| Crystal | Case | Method | Remark | ¹⁷O NMR quadrupolar coupling parameter C_Q [MHz] |
|---|---|---|---|---|
| low-density amorphous InGaZnO4 (5.24 g/cm³) | O atom (bonded to 3 Ga at 1.87 to 1.91 Å), defect-free, quenched sample 4 | HSE06 on r²SCAN geometries | such values missed their lab check; a learned potential made the glass | 5.87 |
| a-In–Ga–Zn–O with cation ratio In:Ga:Zn = 2:1:1 | O atom (bonded to 1 Ga and 2 Zn; to 1 Ga and 3 Zn without the defect; 2.74 Å from the defect) at an O vacancy (charge 0; the missing O was bonded to 1 Ga and 2 Zn; nearest metals Ga at 1.6 Å, Zn at 1.6 Å, Zn at 2.8 Å, Zn at 3.0 Å and Zn at 3.3 Å) | HSE06 on r²SCAN geometries | such values missed their lab check; a learned potential made the glass | 4.62 |